DFT results

Task: estimate the r2SCAN meta-GGA result for a neutral N vacancy in Zn6Sc5N9 in P-3m1 (N-rich).
Answer: formation enthalpy 0.42 eV

Task: estimate the r2SCAN meta-GGA result for a neutral missing manganese atom in tetragonal MnNiAl₂ in P4/mmm, tetragonal (Mn-rich).
Answer: formation enthalpy 1.28 eV